Simulation summary

Crystal & Space group & Functional & Result \\
\hline
AlTiNbO$_6$ & P4$_2$nm, tetragonal & r2SCAN & largest purely electronic Pockels coefficient r$_{el}$ 0.48 pm/V \\
o-SiP & - & HSE06 + SOC & undoped electrical conductivity over relaxation time at 900 K 0.00013 ×10¹⁸ per Ω m s \\
C15 HfMo$_2$ & - & r2SCAN & critical temperature T$_c$ (Coulomb pseudopotential μ* = 0.10) 0.00 K; critical temperature T$_c$ (Coulomb pseudopotential μ* = 0.16) 0.00 K \\
brannerite-type ZnV$_2$O$_6$ & - & r2SCAN & r.m.s. amplitude of vibration of zinc parallel to the a axis at 298 K 0.108 Å; rms vibrational amplitude of Zn in the b direction at 298 K 0.126 Å; rms vibrational amplitude of zinc in the c direction at 298 K 0.085 Å; r.m.s. amplitude of vibration of vanadium parallel to the a axis at 298 K 0.079 Å; rms vibrational amplitude of V in the b direction at 298 K 0.063 Å; rms vibrational amplitude of vanadium in the c direction at 298 K 0.074 Å \\